Calculated properties

carbon (C) (Fd-3m), Mg–O complex (MgC–OC), charge +1, spin 3/2, about Cs symmetry, nucleus: C with 4 C at 1.52 to 1.55 Å, 4.74 Å from the atom with the most spin, mean of 4 alike by DD-PBE0 on HSE06 geometries (remark: the ground state is unsure) → isotropic ¹³C hyperfine coupling constant 7.93 MHz, axial component b of the carbon-13 hyperfine tensor (A∥ = a + 2b) 1.75 MHz, net spin within the atom's Voronoi cell 0.037 electrons
wurtzite GaN (P63mc), Be on Ga's site next to S on N's site, charge 0, atom: Ga with 3 N at 1.91 to 1.92 Å and 1 S at 2.24 Å, 2.2 Å from the defect by PBEsol ΔSCF on r2SCAN geometries (remark: such values missed their lab check, which had only other elements) → ΔE_B(Ga 2p) relative to the perfect crystal 0.27 eV
glassy InGaZnO4, one Ar atom, at one supercell's bottleneck, with a closest Ar–O contact of 2.51 Å and its centre 1.95 Å from the nearest atom of the empty host by rev-vdW-DF2 on r2SCAN+rVV10 geometries (remark: not checked against measurements; a learned potential made the glass; bonds of the glass change; the gas only turns or shifts at the saddle; the barrier is only a lower bound for its path; a lower path may be missing; the top is approximate, as no saddle converged) → E_a for permeation (highest transition state on the easiest route through the glass vs. the free gas) 3.79 eV, overall diffusion barrier along the optimal minimum-energy path (MEP) through the glass, referenced to the lowest-energy site 2.13 eV
splitting of surface-bound SiHCl3 into surface-bound SiCl3 and H on the Ni/Si-terminated (111) face of NiSi already carrying 8.6 CO adsorbates per square nanometer, A = 1.16 nm² by rev-vdW-DF2 (remark: the surface itself rearranges) → TS Si···H distance (bond cleavage) 1.72 angstrom, ν_imag of the transition state (magnitude, slab frozen) 80 1/cm, net charge on the adsorbate at the saddle point (Bader partitioning) -0.47 e, ZPE difference between transition state and initial state -0.06 eV